{"compound": "monoclinic V₂I₃Br₃", "space_group": "Pm, #6", "method": "r2SCAN+U+rVV10", "average spin moment ms per V site including the moments it induces [μ_B]": 2}
{"compound": "trigonal Os₂RbCs₃O₈", "space_group": "P-3m1, #164", "method": "r²SCAN", "average spin moment ms per Os site including the moments it induces [μ_B]": 2}
{"compound": "orthorhombic BaFe₂P₂O₇F₂", "space_group": "Pmmn, #59", "method": "r2SCAN+U", "average spin moment ms per Fe site including the moments it induces [μ_B]": 4}
{"compound": "monoclinic VScCl₆", "space_group": "C2/c, #15", "method": "r2SCAN+U+rVV10", "average spin moment ms per V site including the moments it induces [μ_B]": 2}
{"compound": "triclinic FeGeF₆", "space_group": "P-1, #2", "method": "r2SCAN+U", "average spin moment ms per Fe site including the moments it induces [μ_B]": 4}
{"compound": "cubic Ni₄Ag₃CaO₁₂", "space_group": "Im-3, #204", "method": "r²SCAN", "average spin moment ms per Ni site including the moments it induces [μ_B]": 0.75}
{"compound": "monoclinic IrAcF₇", "space_group": "P2₁, #4", "method": "r²SCAN", "average spin moment ms per Ir site including the moments it induces [μ_B]": 1}
{"compound": "monoclinic MnK₂Br₆", "space_group": "P2₁/c, #14", "method": "r2SCAN+U+rVV10", "average spin moment ms per Mn site including the moments it induces [μ_B]": 3}